Simulation summary

Within DFT (r2SCAN), Mg-doped tetragonal (P42/nmc) Hf0.5Zr0.5O2 with Mg on 6.25% of cation sites and compensating vacancies on 3.12% of O sites (ε_xx = ε_yy = -2% referred to the polar phase's (001) plane, this phase's own lowest-energy orientation, one SQS realization, Hf15Zr15Mg2O62) (remark: not checked against measurements; the tetragonal cell is distorted, and is tetragonal only on average) is found to have a mean optical permittivity of 4.76. Within CCSD(T)//ωB97X-D3(BJ), the gas-phase dissociative ionization e⁻ + P(tBu)Cl2 → P(tBu)Cl⁺ + Cl + 2 e⁻ (remark: not checked against measurements) is found to have a thermochemical threshold energy at 0 K of 11.30 eV. Within HSE06 on r2SCAN geometries, an In atom (bonded to 6 O; 3.95 Å from the defect) at an O vacancy (charge 0; the missing O was bonded to 1 In, 1 Ga and 2 Zn; nearest metals In at 1.7 Å, Ga at 1.7 Å, Zn at 2.4 Å, Zn at 2.8 Å and In at 3.6 Å) in InGaZnO4 in the amorphous phase (remark: such values missed their lab check, which had only other elements; a learned potential made the glass) is found to have a quadrupole coupling C_Q of ¹¹⁵In of 156 MHz. Mn on the Si site in beta-silicon nitride (space group P6_3/m) (total magnetization (μB): 2 for q = +1, 3 for q = 0) was studied in HSE06 + one-dimensional multiphonon theory (remark: such values missed their lab check badly, and real capture can be far faster), where its direct multiphonon capture cross-section at 300 K (hole capture at charge 0) equals 5.4e-15 cm², its direct multiphonon capture cross-section at 150 K (hole capture at charge 0) equals 7.9e-15 cm², its direct multiphonon capture cross-section at 450 K (hole capture at charge 0) equals 4e-15 cm², its direct multiphonon capture coefficient at 300 K (hole capture at charge 0) equals 6.2e-08 cm³/s and its activation energy of the capture cross-section near 300 K (hole capture at charge 0) equals -0.02 eV. Within r2SCAN+rVV10, the reaction APTES → SiC9H23NO3(H)* (in which the surface's O-H bond parts, with what it took from the surface in brackets; APTES = (3-aminopropyl)triethoxysilane) on amorphous SiO2 with 4.1 OH/nm² (1.45 nm² surface unit cell) (remark: not checked against measurements; one patch of a glass that a learned potential made; the slab has a lower form) is found to have a reaction energy (from the separated reactants to the adsorbed products) of -1.96 eV. The reaction Be (adatom) + Ga (top layer) → Be (top layer) + Ga (adatom) (an adatom's exchange into the top layer) on bare GaN(11-20) surface (surface cell area 1.14 nm²) was studied in rev-vdW-DF2//r2SCAN+rVV10 (remark: not checked against measurements), where its reaction energy equals -2.03 eV. the reaction Ti(CH3CH(CH3)O)3N* → Ti(CH3CH(CH3)O)3* + N* on N/Ti-terminated TiN(100) was studied in r2SCAN+rVV10//rev-vdW-DF2 (remark: the same calculation in rev-vdW-DF2 missed its lab check; the saddle has no imaginary mode on a rigid slab), where its activation barrier from the adsorbed reactant equals 2.80 eV. the gas-phase dissociation Hf(NHMe)(OMe)3⁺ → Hf(NHMe)(OMe)2 + OCH3⁺ (rearranged) was studied in ωB97M-V//ωB97X-D3(BJ) (remark: not checked against measurements), where its dissociation energy at 0 K equals 4.64 eV. O2-for-S substitution in a free-standing octahedral (1T) HfS2 monolayer was studied in hybrid DFT (HSE06) (remark: the same atoms are lower as another defect; a charge is only barely stable; such values missed their lab check), where its transition level above valence band (+2/0) equals 0.02 eV, its transition level below conduction band (+2/0) equals 2.16 eV and its transition level relative to the vacuum level (+2/0) equals -7.03 eV. A freestanding 1.69-nm-diameter nanowire oriented along the [100] direction of molybdenum (Mo) (space group Im-3m) (45 atoms in one repeat length) was studied in DFT (r2SCAN) (remark: not checked against measurements), where its excess energy over the bulk crystal (0 K) equals 0.762 eV/atom and its excess energy per nominal surface area (0 K) equals 3.29 J/m². Within r2SCAN+rVV10//rev-vdW-DF2, the elementary step Al(CH3)3Cl* + * → Al(CH3)2Cl* + CH3* on Rh(111) (remark: this method puts whole depositions too far uphill; a pose with a barely broken bond is lower; the slab's lower magnetic state isn't used) is found to have a reaction energy (each species adsorbed separately) of -1.55 eV. Within B2GP-PLYP-D3(BJ)//ωB97X-D3(BJ), the gas-phase dissociative electron attachment e⁻ + MnO2 → MnO + O⁻ (remark: not checked against measurements; spin-contaminated) is found to have a thermochemical threshold energy at 0 K of 2.93 eV. a freestanding (001)-oriented tetragonal HfO2 (P42/nmc) thin film with a thickness of 6 cation layers (hkl relative to a 3.6 Å × 3.6 Å × 5.2 Å cell, unpassivated) was studied in r2SCAN+rVV10 (remark: not checked against measurements), where its surface stress along the cell's 5.04 Å edge (positive if tensile) equals 1.98 N/m, its surface stress perpendicular to the cell's 5.04 Å edge (positive if tensile) equals 1.98 N/m and its magnitude of the shear surface stress along the cell's 5.04 Å edge equals 6.07 N/m. Within DFT (r2SCAN), a complex of B on the Ga site and interstitial H in wurtzite gallium nitride (space group P6_3mc) (charge +1, Cs symmetry, local vibrational mode: the 4th highest of 13, a bend or wag of H across its bond to N) is found to have an isotope shift of the harmonic wavenumber (¹⁰B in place of ¹¹B at the defect's B) of 2.8 cm-1. An O atom (bonded to 2 Ga and 1 Zn; 3.18 Å from the defect) at an O vacancy (charge 0; the missing O was bonded to 3 Ga; nearest metals Ga at 1.6 Å, Ga at 1.7 Å, Ga at 2.4 Å, Ga at 2.8 Å and Ga at 3.2 Å) in In-Ga-Zn oxide (amorphous, 1:4:1 metal atomic ratio) was studied in HSE06 on r2SCAN geometries (remark: such values missed their lab check; a learned potential made the glass), where its quadrupole coupling C_Q of ¹⁷O equals 4.99 MHz. Ag on Si's site next to interstitial H in diamond cubic Si (space group Fd-3m) (charge +1, spin 1/2, about C1 symmetry, nucleus: Si with 4 Si at 2.36 to 2.37 Å, 3.76 Å from the atom with the most spin) was studied in PBEsol on HSE06 geometries (remark: the isotropic part lacks core polarization), where its isotropic ²⁹Si hyperfine coupling a equals -15.6 MHz and its axial ²⁹Si hyperfine coupling b (A∥ = a + 2b) equals -3.86 MHz.